We ran HSE06-D3(BJ)//r2SCAN+rVV10 on the etch step (*O)2SiF2 + H2O(g) + H2O(g) → (*O)SiF2(OH) + *OH + H2O(g) (H2O breaking the Si-O back bond, with a second H2O as the proton's relay) on α-quartz SiO2(0001) with 9.7 geminal silanols per nm² (1.44 nm² cell) (remark: r2SCAN+rVV10 missed its lab check on barriers) and found that its activation barrier (from the adsorbed state) is 1.54 eV, its transition-state energy (relative to the separated reactants) is 0.36 eV and its reverse barrier (from the adsorbed products) is 0.86 eV.
We ran ωB97M-V//r2SCAN+rVV10 on the reaction GeH4(g) + H* → GeH3* + H2(g) (exchange with a surface group; the molecule's Ge atom gives one of its own H atoms to the leaving group, and takes the surface's) at a surface Si atom on H-terminated Si(001)-(2×1) under −1.5% biaxial strain (2.29 nm² supercell) (remark: not checked against measurements; a lower path may exist) and found that its activation barrier (from the adsorbed state) is 2.27 eV, its transition-state energy (relative to the separated reactants) is 2.03 eV, its reverse barrier (from the adsorbed products) is 2.31 eV and its overall barrier (largest rise from any state to a later one, desorption included) is 2.27 eV.